Simulation summary

harmonic transition-state theory on RPBE//rev-vdW-DF2 run on cleavage of bromine from surface-bound SiBr2Cl2, with SiBrCl2 and Br both staying adsorbed, on TaSi2(10-12) terminated by silicon finished: log10(k_rev/s⁻¹) at 300 °C, per site at unit coverages = 0.5, log10 of the reactive uptake coefficient per gas-surface collision at T = 300 °C = -12.3
r2SCAN+rVV10 run on atomic Cl adsorbed on β-Si3N4(0001) with 6.0 Si-H and 6.0 NH per nm², adsorbate density 0.67 nm^-2 (remark: the gap nearly closes, so it's sensitive to the cell and method) finished: Q_Bader(adsorbate), net = -0.65 e, ΔE_vac on adsorption = 1.04 eV, size of the Hirshfeld-partitioned spin moment on the adsorbed species = 0.20 μ_B